First-principles data

According to r2SCAN meta-GGA, the (111) surface of Y2B3C2 (Cmmm) (ending in B over YC) has a surface energy per unit area of 1.31 J m⁻².
According to r2SCAN+rVV10, the (1 1 0) K2PtBr4 surface (P4/mmm, No. 123) (terminated by a half-occupied layer of K, with Br beneath) has a surface energy per unit area of 0.33 J m⁻².
According to r2SCAN meta-GGA, the (1 0 0) Al8Ge surface (I4/mmm, No. 139) (terminated by a half-occupied layer of Al2Ge, with 3 Al beneath) has a surface energy per unit area of 0.92 J m⁻².
According to r2SCAN meta-GGA, the (0001) In6TeO12 surface (R-3, No. 148) (terminated by 3 O, with 3 O and 3 In beneath) has a surface energy per unit area of 0.84 J m⁻².
According to r2SCAN meta-GGA, the (10-10) surface of hcp Ho (P63/mmc) (ending in Ho over Ho) has a surface energy per unit area of 1.13 J m⁻².
According to r2SCAN+rVV10, the (10-11) SrCa2P2 surface (P-3m1, No. 164) (Ca-terminated, with P beneath) has a surface energy per unit area of 0.66 J m⁻².
According to r2SCAN meta-GGA, the (1 0 0) Fe5Si3 surface (Im-3m, No. 229) (terminated by a half-occupied layer of Fe, with FeSi3 beneath) has a surface energy per unit area of 2.67 J m⁻².
At the r2SCAN meta-GGA level, the (10-11) CaRu2O6 surface (P-31m, No. 162) (O-terminated, with O and Ru beneath) shows a surface energy per unit area of 0.93 J m⁻².
According to r2SCAN+rVV10, the (1 0 0) SrAgBiSe3 surface (P2_1/m, No. 11) (Ag-terminated, with Se beneath) has a surface energy per unit area of 0.57 J m⁻².
At the r2SCAN meta-GGA level, the (210) surface of AlF3 (Pm-3m) (ending in half a plane of AlF2 over F) shows a surface energy per unit area of 0.94 J m⁻².
According to r2SCAN meta-GGA, the (1 0 0) Sb3O4Cl surface (P2/c, No. 13) (terminated by a half-occupied layer of Cl, with Sb beneath) has a surface energy per unit area of 0.23 J m⁻².
At the r2SCAN meta-GGA level, the (1 0 1) LiBeP surface (P4/nmm, No. 129) (Li-terminated, with Be beneath) shows a surface energy per unit area of 0.58 J m⁻².
According to r2SCAN+U, the (011) surface of Sr2CoTeO6 (P21/c) (ending in half a plane of Co over O) has a surface energy per unit area of 1.12 J m⁻².
According to r2SCAN meta-GGA, the (111) surface of VTc (Pm-3m) (ending in half a plane of Tc over V) has a surface energy per unit area of 3.49 J m⁻².
At the r2SCAN meta-GGA level, the (001) surface of marcasite LiO2 (Pnnm) (ending in LiO2 over LiO2) shows a surface energy per unit area of 0.42 J m⁻².
According to r2SCAN meta-GGA, the (1 0 0) TiVN2 surface (P4/mmm, No. 123) (terminated by a half-occupied layer of VN, with TiN beneath) has a surface energy per unit area of 2.71 J m⁻².
At the r2SCAN meta-GGA level, the (100) surface of Ba3Pd3In (Cmcm) (ending in Ba3Pd3In over Ba3Pd3In) shows a surface energy per unit area of 0.67 J m⁻².
At the r2SCAN meta-GGA level, the (1 1 0) Heusler ScPd2Pb surface (ScPd2Pb-terminated, with ScPd2Pb beneath) shows a surface energy per unit area of 1.03 J m⁻².
At the r2SCAN+rVV10 level, the (0 0 1) chalcopyrite-ordered In0.5Ga0.5As surface (terminated by a half-occupied layer of As, with InGa beneath) shows a surface energy per unit area of 1.00 J m⁻².
According to r2SCAN meta-GGA, the (11-20) CsAuF6 surface (R-3, No. 148) (F-terminated, with F and F beneath) has a surface energy per unit area of 0.10 J m⁻².
According to r2SCAN meta-GGA, the (1 0 0) MgCu2-type SrPt2 surface (terminated by a half-occupied layer of Sr, with 2 Pt beneath) has a surface energy per unit area of 1.19 J m⁻².
According to r2SCAN meta-GGA, the (10-10) hexagonal ZrO surface (O-terminated, with Zr beneath) has a surface energy per unit area of 2.09 J m⁻².
According to r2SCAN+U+rVV10, the (0 0 1) facet of α-VO(SO4) (O-terminated, with 4 O beneath) has a surface energy per unit area of 0.32 J m⁻².
At the r2SCAN+U level, the (010) surface of ZrVO4 (P2/c) (ending in 2 O over Zr) shows a surface energy per unit area of 0.92 J m⁻².
According to r2SCAN+U+rVV10, the (001) surface of NiSb2F12 (P-1) (ending in F over F, F and Sb) has a surface energy per unit area of 0.15 J m⁻².
At the r2SCAN meta-GGA level, the (1 0 0) Sc2NiCuGa4 surface (Amm2, No. 38) (terminated by a half-occupied layer of ScCu, with Ga beneath) shows a surface energy per unit area of 1.79 J m⁻².
At the r2SCAN meta-GGA level, the (101) surface of Cu2FeSnSe4 (I-42m) (ending in half a plane of Sn over Se) shows a surface energy per unit area of 0.55 J m⁻².
According to r2SCAN+rVV10, the (1 0 0) ordered Mg0.2Hg0.4Cd0.4Te surface (I-4m2, No. 119) (MgHg2Cd2Te5-terminated, with MgHg2Cd2Te5 beneath) has a surface energy per unit area of 0.34 J m⁻².
According to r2SCAN meta-GGA, the (110) surface of HoMgSn (I4/mmm) (ending in half a plane of Mg over HoSn) has a surface energy per unit area of 1.01 J m⁻².
At the r2SCAN meta-GGA level, the (0 0 1) La2(SO4)3 surface (C2/c, No. 15) (terminated by a half-occupied layer of O, with O beneath) shows a surface energy per unit area of 0.38 J m⁻².
According to r2SCAN meta-GGA, the (0 0 1) La5Ge6 surface (Cmmm, No. 65) (terminated by a half-occupied layer of La2Ge4, with La3Ge2 beneath) has a surface energy per unit area of 1.24 J m⁻².
According to r2SCAN meta-GGA, the (0 1 0) h-TiAl2 surface (Al-terminated, with Ti beneath) has a surface energy per unit area of 1.70 J m⁻².